Simulation summary

## uncovered (111) face of Y2O3 in its bixbyite form, surface Y atom (bonded to 5 O, and to 2 F of the adsorbate; 0.8 Å below the adsorbate-free surface's top heavy atom) beside reacted MoF6 (split into F5Mo (on O and Y) and F (on Y)), surface coverage 0.52 nm⁻²
r2SCAN ΔSCF on r2SCAN+rVV10 geometries results
remark: its lab check passed, but had no case like this; other products may be lower; less sure for a transition metal in a compound
XPS chemical shift of Y 3d5/2 from the substrate component: 0.43 eV
initial-state term of ΔE_B(Y 3d5/2) relative to the substrate line: 0.31 eV
final-state contribution to the Y 3d5/2 core-level shift relative to the substrate peak: 0.12 eV